First-principles data

| Compound | Space group | System | Theory | Remark | Result | observed |
|---|---|---|---|---|---|---|
| SiBr4 | P21/c | - | rev-vdW-DF2 | - | electron band mass 0.61 m₀ | - |
| Sc2GaAlSe6 | R3 | - | DFT (LDA) | - | formation energy from the elements -1.2 eV per atom | - |
| Cu2S | No. 224 | - | DFT (r2SCAN) | - | calculated energy gap 1.7 eV | Cu2S (chalcocite, orthorhombic): band gap = 1.2 eV (direct) |
| HfGeO4 | I41/a | at 10 GPa | DFT (r2SCAN) | - | ΔV/V0 -3.760 % | - |
| PrNi5Sn | No. 194 | - | DFT (PBE) | - | a-axis lattice constant 4.930 Å; cell length c 19.75 Å | a = 4.925, c = 19.84 Å (CeNi5Sn type) |
| Ba2ZrTiO6 | P4/mmm | -1.5% uniaxial strain along [110] | MACE-MPA-0 (machine-learned potential) | - | volume per atom 14 Å3/atom | - |
| ordered In0.25Ga0.75S | No. 156 | uniaxial [1-100] strain of -3% | HSE06@PBE | - | calculated energy gap 2.1 eV | - |
| Ga4Al3N4P3 | Cm | - | DFT (LDA) | doubtful: it includes the strain energy of another functional's geometry | formation energy from the elements -0.7 eV per atom | - |
| Ti | No. 191 | (10-10) in-plane biaxial strain of +2% | PET-OMAD-S (machine-learned potential) | - | E_strained − E_unstrained 7.652 meV per atom; mean in-plane stress (negative in compression) 3.614 GPa | - |
| Au2PtSnO4 | No. 164 | - | WC | - | volume per atom 15 Å3/atom | - |
| TiTaO4 | No. 119 | - | CHGNet 0.3.0 (machine-learned potential) | without LO-TO splitting | highest-frequency Γ mode without LO–TO splitting 435 cm^-1 | - |
| Pt3Ni3Al2 | No. 47 | - | DFT (PBE) | - | D(E) averaged from about 0.2 eV below to about 0.2 eV above EF 0.763 states/eV per atom; degree of spin polarisation around EF -32.97 %; maximum atom-resolved spin moment 0.393 Bohr magnetons | - |
| Pd6AlBBi | No. 174 | uniaxial [0001] strain of -3.6% | PET-OMat-S (machine-learned potential) | - | volume per atom 15 Å3/atom | - |
| Sm2CuS4 | No. 139 | - | PET-OMat-S (machine-learned potential) | - | formation energy from the elements -1.4 eV per atom | - |
| BaHfFe2Si2 | No. 99 | (100) in-plane biaxial strain of -0.8% | r2SCAN+rVV10 | - | D(E) averaged from about 0.2 eV below to about 0.2 eV above EF 0.666 states/eV per atom | - |
| LuPb2TaO6 | No. 123 | - | CHGNet 0.3.0 (machine-learned potential) | - | volume per atom 15 Å3/atom | - |